- amorphous-phase Ga₂O₃, O atom (neighbours Ga at 1.77 Å (which has 4 O), Ga at 1.90 Å (5 O), Ga at 1.97 Å (6 O); 2.58 Å from the defect) at interstitial H (charge -1; as H on metal; nearest metals Ga at 1.6 Å, Ga at 2.0 Å, Ga at 3.1 Å, Ga at 3.6 Å and Ga at 3.6 Å): r2SCAN meta-GGA (remark: not checked against measurements; a learned potential made the glass; usually not the lowest form at this charge; without the cell's charged background, about 0.2 eV higher per unit of positive charge; with the core hole its sign may differ) initial-state O 1s binding-energy shift (relative to its element's mean in the defect-free film) -0.62 eV, initial-state O 1s binding-energy shift (relative to the same atom without the defect) -1.08 eV
- amorphous multicomponent oxide with In, Ga and Zn cations in a mole ratio of 1:1:4, O atom (bonded to 1 In and 3 Zn; 3.83 Å from the defect) at interstitial H (charge +1; as a hydroxyl; nearest metals Zn at 2.3 Å, Ga at 2.6 Å, Ga at 2.7 Å, In at 2.9 Å and Zn at 2.9 Å): r2SCAN meta-GGA (remark: not checked against measurements; a learned potential made the glass; without the cell's charged background, about 0.2 eV higher per unit of positive charge; with the core hole its sign may differ) initial-state O 1s binding-energy shift (relative to its element's mean in the defect-free film) -0.05 eV, initial-state O 1s binding-energy shift (relative to the same atom without the defect) 0.04 eV
- a-In-Ga-O (cation ratio In:Ga = 1:2), O atom (bonded to 1 In and 2 Ga; 3.39 Å from the defect) at an O vacancy holding one H (charge +1; as H on metal; the missing O was bonded to 1 In and 3 Ga; nearest metals Ga at 1.9 Å, Ga at 1.9 Å, Ga at 2.4 Å, In at 2.7 Å and Ga at 3.2 Å): r2SCAN meta-GGA (remark: not checked against measurements; a learned potential made the glass; without the cell's charged background, about 0.2 eV higher per unit of positive charge; with the core hole its sign may differ) initial-state O 1s binding-energy shift (relative to its element's mean in the defect-free film) 0.29 eV, initial-state O 1s binding-energy shift (relative to the same atom without the defect) 0.20 eV
- amorphous Ga-Zn oxide (Ga:Zn = 1:2), O atom (bonded to 2 Ga and 2 Zn; 3.23 Å from the defect) at interstitial H (charge -1; as a hydroxyl; nearest metals Zn at 2.4 Å, Zn at 2.4 Å, Zn at 2.4 Å, Zn at 2.7 Å and Ga at 2.9 Å): r2SCAN meta-GGA (remark: not checked against measurements; a learned potential made the glass; it may ionize in a larger cell; metals trap two of the electrons, and in HSE06 such forms are almost never as stable as charge +1; includes a lasting rearrangement of the glass; without the cell's charged background, about 0.2 eV higher per unit of positive charge; with the core hole its sign may differ) initial-state O 1s binding-energy shift (relative to its element's mean in the defect-free film) -0.09 eV, initial-state O 1s binding-energy shift (relative to the same atom without the defect) -0.16 eV
- amorphous multicomponent oxide with In, Ga and Zn cations in a mole ratio of 4:2:3, O atom (bonded to 1 In and 2 Zn; to 2 In and 2 Zn without the defect; 3.04 Å from the defect) at an O vacancy holding one H (charge -1; as H on metal; the missing O was bonded to 3 In and 1 Zn; nearest metals In at 2.0 Å, In at 2.0 Å, Zn at 2.3 Å, In at 2.7 Å and Zn at 3.2 Å): r2SCAN meta-GGA (remark: not checked against measurements; a learned potential made the glass; it may ionize in a larger cell; metals trap two of the electrons, and in HSE06 such forms are almost never as stable as charge +1; without the cell's charged background, about 0.2 eV higher per unit of positive charge; with the core hole its sign may differ) initial-state O 1s binding-energy shift (relative to its element's mean in the defect-free film) -0.42 eV, initial-state O 1s binding-energy shift (relative to the same atom without the defect) 0.12 eV
- amorphous multicomponent oxide with In, Ga and Zn cations in a mole ratio of 1:4:1, O atom (bonded to 2 Ga and 1 Zn; to 2 Ga and 2 Zn without the defect; 2.71 Å from the defect) at interstitial H (charge -1; as a hydroxyl; nearest metals Ga at 2.5 Å, Ga at 2.5 Å, Ga at 2.7 Å, Ga at 2.9 Å and Zn at 2.9 Å): r2SCAN meta-GGA (remark: not checked against measurements; a learned potential made the glass; metals trap two of the electrons, and in HSE06 such forms are almost never as stable as charge +1; includes a lasting rearrangement of the glass; without the cell's charged background, about 0.2 eV higher per unit of positive charge; with the core hole its sign may differ) initial-state O 1s binding-energy shift (relative to its element's mean in the defect-free film) -0.10 eV, initial-state O 1s binding-energy shift (relative to the same atom without the defect) -0.63 eV
- a-Ga-Zn-O (cation ratio Ga:Zn = 1:1), O atom (bonded to 3 Ga; 3.54 Å from the defect) at an O vacancy (charge +2; the missing O was bonded to 2 Ga and 1 Zn; nearest metals Zn at 2.1 Å, Ga at 2.1 Å, Ga at 2.5 Å, Ga at 3.1 Å and Ga at 3.7 Å): r2SCAN meta-GGA (remark: not checked against measurements; a learned potential made the glass; includes a lasting rearrangement of the glass; without the cell's charged background, about 0.2 eV higher per unit of positive charge; with the core hole its sign may differ) initial-state O 1s binding-energy shift (relative to its element's mean in the defect-free film) -0.10 eV, initial-state O 1s binding-energy shift (relative to the same atom without the defect) -0.19 eV
- amorphous multicomponent oxide with In, Ga and Zn cations in a mole ratio of 4:1:1, O atom (neighbours In at 2.13 Å (which has 5 O), In at 2.16 Å (5 O), In at 2.29 Å (6 O), In at 2.49 Å (6 O); 3.67 Å from the defect) at an O vacancy holding one H (charge +1; as H on metal; the missing O was bonded to 3 In; nearest metals In at 2.1 Å, In at 2.2 Å, In at 2.9 Å, In at 3.7 Å and In at 3.7 Å): r2SCAN meta-GGA (remark: not checked against measurements; a learned potential made the glass; without the cell's charged background, about 0.2 eV higher per unit of positive charge; with the core hole its sign may differ) initial-state O 1s binding-energy shift (relative to its element's mean in the defect-free film) 0.31 eV, initial-state O 1s binding-energy shift (relative to the same atom without the defect) 0.56 eV
- a-Ga-Zn-O (cation ratio Ga:Zn = 2:1), O atom (bonded to 2 Ga and 1 Zn; to 3 Ga without the defect; 2.49 Å from the defect) at interstitial H (charge -1; as a hydroxyl; nearest metals Zn at 2.3 Å, Ga at 2.4 Å, Zn at 2.9 Å, Ga at 2.9 Å and Ga at 3.1 Å): r2SCAN meta-GGA (remark: not checked against measurements; a learned potential made the glass; metals trap two of the electrons; includes a lasting rearrangement of the glass; without the cell's charged background, about 0.2 eV higher per unit of positive charge; with the core hole its sign may differ) initial-state O 1s binding-energy shift (relative to its element's mean in the defect-free film) -0.82 eV, initial-state O 1s binding-energy shift (relative to the same atom without the defect) -0.99 eV
- amorphous In-Ga oxide (In:Ga = 2:1), O atom (bonded to 1 In and 2 Ga; 2.76 Å from the defect) at an O vacancy (charge +2; the missing O was bonded to 2 In and 1 Ga; nearest metals Ga at 2.0 Å, In at 2.3 Å, In at 2.5 Å, Ga at 2.7 Å and In at 3.0 Å): r2SCAN meta-GGA (remark: not checked against measurements; a learned potential made the glass; without the cell's charged background, about 0.2 eV higher per unit of positive charge; with the core hole its sign may differ) initial-state O 1s binding-energy shift (relative to its element's mean in the defect-free film) -0.39 eV, initial-state O 1s binding-energy shift (relative to the same atom without the defect) 0.07 eV
- amorphous In-Ga-Zn oxide (In:Ga:Zn = 3:2:1), O atom (bonded to 2 In, 1 Ga and 1 Zn; 3.36 Å from the defect) at an O vacancy (charge 0; the missing O was bonded to 2 In and 1 Ga; nearest metals In at 1.5 Å, In at 1.8 Å, Ga at 2.2 Å, In at 3.6 Å and Ga at 3.7 Å): r2SCAN meta-GGA (remark: not checked against measurements; a learned potential made the glass; the structure isn't a minimum in HSE06; with the core hole its sign may differ) initial-state O 1s binding-energy shift (relative to its element's mean in the defect-free film) 0.35 eV, initial-state O 1s binding-energy shift (relative to the same atom without the defect) 0.23 eV
- amorphous multicomponent oxide with In, Ga and Zn cations in a mole ratio of 3:1:1, O atom (bonded to 4 In; 2.99 Å from the defect) at an O vacancy (charge +2; the missing O was bonded to 3 In; nearest metals In at 2.4 Å, In at 2.5 Å, In at 3.0 Å, Zn at 3.1 Å and In at 3.2 Å): r2SCAN meta-GGA (remark: not checked against measurements; a learned potential made the glass; without the cell's charged background, about 0.2 eV higher per unit of positive charge; with the core hole its sign may differ) initial-state O 1s binding-energy shift (relative to its element's mean in the defect-free film) 0.52 eV, initial-state O 1s binding-energy shift (relative to the same atom without the defect) 0.23 eV
- amorphous multicomponent oxide with In, Ga and Zn cations in a mole ratio of 1:3:6, O atom (bonded to 1 Ga and 2 Zn; to 1 Ga and 3 Zn without the defect; 2.75 Å from the defect) at an O vacancy with one H 3.7 Å away (charge -1; as H on metal; the missing O was bonded to 1 Ga and 3 Zn; the metals nearest to the vacant site are Ga at 1.3 Å, Ga at 1.7 Å, Zn at 2.3 Å, Zn at 3.3 Å and Zn at 3.4 Å): r2SCAN meta-GGA (remark: not checked against measurements; a learned potential made the glass; metals trap two of the electrons, and in HSE06 such forms are almost never as stable as charge +1; without the cell's charged background, about 0.2 eV higher per unit of positive charge; with the core hole its sign may differ) initial-state O 1s binding-energy shift (relative to its element's mean in the defect-free film) 0.18 eV, initial-state O 1s binding-energy shift (relative to the same atom without the defect) -0.16 eV
- a-Ga-Zn-O (cation ratio Ga:Zn = 5:1), O atom (bonded to 2 Ga and 2 Zn; 2.87 Å from the defect) at interstitial H (charge +1; as a hydroxyl; nearest metals Ga at 2.4 Å, Ga at 2.5 Å, Ga at 2.9 Å, Ga at 3.0 Å and Ga at 3.0 Å): r2SCAN meta-GGA (remark: not checked against measurements; a learned potential made the glass; without the cell's charged background, about 0.2 eV higher per unit of positive charge; with the core hole its sign may differ) initial-state O 1s binding-energy shift (relative to its element's mean in the defect-free film) 0.47 eV, initial-state O 1s binding-energy shift (relative to the same atom without the defect) 0.11 eV
- amorphous multicomponent oxide with In, Ga and Zn cations in a mole ratio of 2:3:1, O atom (bonded to 1 In and 2 Ga; 3.82 Å from the defect) at an O vacancy holding one H (charge +1; as H on metal; the missing O was bonded to 3 In; nearest metals In at 2.0 Å, In at 2.1 Å, In at 2.4 Å, Ga at 3.1 Å and Zn at 3.3 Å): r2SCAN meta-GGA (remark: not checked against measurements; a learned potential made the glass; without the cell's charged background, about 0.2 eV higher per unit of positive charge; with the core hole its sign may differ) initial-state O 1s binding-energy shift (relative to its element's mean in the defect-free film) 0.25 eV, initial-state O 1s binding-energy shift (relative to the same atom without the defect) 0.00 eV
- InGaZnO₄ (amorphous, low density, 5.24 g/cm³), O atom (bonded to 1 In and 2 Ga; 3.69 Å from the defect) at an O vacancy (charge +2; the missing O was bonded to 1 In and 2 Ga; nearest metals Ga at 2.0 Å, In at 2.6 Å, Zn at 2.8 Å, Ga at 2.8 Å and Ga at 3.2 Å): r2SCAN meta-GGA (remark: not checked against measurements; a learned potential made the glass; includes a lasting rearrangement of the glass; without the cell's charged background, about 0.2 eV higher per unit of positive charge; with the core hole its sign may differ) initial-state O 1s binding-energy shift (relative to its element's mean in the defect-free film) 0.14 eV, initial-state O 1s binding-energy shift (relative to the same atom without the defect) 0.23 eV
- amorphous multicomponent oxide with In, Ga and Zn cations in a mole ratio of 5:1:6, O atom (bonded to 2 In and 1 Zn; 3.43 Å from the defect) at an O vacancy (charge +2; the missing O was bonded to 4 Zn; nearest metals Zn at 2.5 Å, Zn at 2.6 Å, Zn at 2.6 Å, Zn at 2.9 Å and Zn at 3.0 Å): r2SCAN meta-GGA (remark: not checked against measurements; a learned potential made the glass; without the cell's charged background, about 0.2 eV higher per unit of positive charge; with the core hole its sign may differ) initial-state O 1s binding-energy shift (relative to its element's mean in the defect-free film) -0.31 eV, initial-state O 1s binding-energy shift (relative to the same atom without the defect) 0.29 eV
- amorphous In-Zn oxide (In:Zn = 5:1), O atom (bonded to 2 In and 1 Zn; 3.74 Å from the defect) at an O vacancy (charge +2; the missing O was bonded to 3 In and 1 Zn; nearest metals In at 2.2 Å, In at 2.3 Å, Zn at 2.7 Å, In at 2.7 Å and In at 3.4 Å): r2SCAN meta-GGA (remark: not checked against measurements; a learned potential made the glass; without the cell's charged background, about 0.2 eV higher per unit of positive charge; with the core hole its sign may differ) initial-state O 1s binding-energy shift (relative to its element's mean in the defect-free film) -0.54 eV, initial-state O 1s binding-energy shift (relative to the same atom without the defect) 0.12 eV
- amorphous multicomponent oxide with In, Ga and Zn cations in a mole ratio of 2:1:3, O atom (bonded to 1 In, 1 Ga and 1 Zn; 2.69 Å from the defect) at interstitial H (charge +1; as a hydroxyl; nearest metals Zn at 2.3 Å, Zn at 2.5 Å, Zn at 2.5 Å, Zn at 2.6 Å and Ga at 2.8 Å): r2SCAN meta-GGA (remark: not checked against measurements; a learned potential made the glass; without the cell's charged background, about 0.2 eV higher per unit of positive charge; with the core hole its sign may differ) initial-state O 1s binding-energy shift (relative to its element's mean in the defect-free film) -0.27 eV, initial-state O 1s binding-energy shift (relative to the same atom without the defect) 0.01 eV
- a-In-Ga-O (cation ratio In:Ga = 1:1), O atom (bonded to 2 In and 2 Ga; 3.66 Å from the defect) at an O vacancy holding one H (charge +1; as H on metal; the missing O was bonded to 2 In and 2 Ga; nearest metals Ga at 1.6 Å, In at 2.2 Å, In at 2.3 Å, Ga at 2.6 Å and Ga at 3.6 Å): r2SCAN meta-GGA (remark: not checked against measurements; a learned potential made the glass; without the cell's charged background, about 0.2 eV higher per unit of positive charge; with the core hole its sign may differ) initial-state O 1s binding-energy shift (relative to its element's mean in the defect-free film) -0.12 eV, initial-state O 1s binding-energy shift (relative to the same atom without the defect) -0.03 eV
- amorphous In-Ga-Zn oxide (In:Ga:Zn = 2:1:1), O atom (bonded to 2 In and 1 Ga; 2.55 Å from the defect) at an O vacancy with one H 2.1 Å away (charge -1; as H on metal; the missing O was bonded to 2 In and 1 Ga; the metals nearest to the vacant site are Ga at 1.5 Å, In at 1.7 Å, In at 2.3 Å, Ga at 3.8 Å and In at 3.9 Å): r2SCAN meta-GGA (remark: not checked against measurements; a learned potential made the glass; metals trap two of the electrons, and in HSE06 such forms are almost never as stable as charge +1; without the cell's charged background, about 0.2 eV higher per unit of positive charge; with the core hole its sign may differ) initial-state O 1s binding-energy shift (relative to its element's mean in the defect-free film) 0.04 eV, initial-state O 1s binding-energy shift (relative to the same atom without the defect) -0.04 eV
- a-In-Ga-O (cation ratio In:Ga = 1:5), O atom (bonded to 3 Ga; 2.62 Å from the defect) at an O vacancy holding one H (charge -1; as H on metal; the missing O was bonded to 3 Ga; nearest metals Ga at 1.8 Å, Ga at 1.8 Å, Ga at 2.0 Å, Ga at 3.3 Å and Ga at 3.6 Å): r2SCAN meta-GGA (remark: not checked against measurements; a learned potential made the glass; metals trap two of the electrons, and in HSE06 such forms are almost never as stable as charge +1; without the cell's charged background, about 0.2 eV higher per unit of positive charge; with the core hole its sign may differ) initial-state O 1s binding-energy shift (relative to its element's mean in the defect-free film) -0.37 eV, initial-state O 1s binding-energy shift (relative to the same atom without the defect) -0.17 eV
- a-In-Zn-O (cation ratio In:Zn = 1:2), O atom (bonded to 2 In and 2 Zn; 3.89 Å from the defect) at interstitial H (charge -1; as a hydroxyl; nearest metals Zn at 2.4 Å, Zn at 2.5 Å, Zn at 2.5 Å, Zn at 2.5 Å and In at 3.1 Å): r2SCAN meta-GGA (remark: not checked against measurements; a learned potential made the glass; it may ionize in a larger cell; metals trap two of the electrons, and in HSE06 such forms are almost never as stable as charge +1; includes a lasting rearrangement of the glass; without the cell's charged background, about 0.2 eV higher per unit of positive charge; with the core hole its sign may differ) initial-state O 1s binding-energy shift (relative to its element's mean in the defect-free film) 0.06 eV, initial-state O 1s binding-energy shift (relative to the same atom without the defect) 0.08 eV
- amorphous In-Zn oxide (In:Zn = 2:1), O atom (bonded to 3 In and 1 Zn; 2.96 Å from the defect) at interstitial H (charge -1; as H on metal; nearest metals In at 1.7 Å, Zn at 1.8 Å, In at 2.1 Å, In at 3.3 Å and In at 3.4 Å): r2SCAN meta-GGA (remark: not checked against measurements; a learned potential made the glass; usually not the lowest form at this charge; without the cell's charged background, about 0.2 eV higher per unit of positive charge; with the core hole its sign may differ) initial-state O 1s binding-energy shift (relative to its element's mean in the defect-free film) 0.11 eV, initial-state O 1s binding-energy shift (relative to the same atom without the defect) -0.20 eV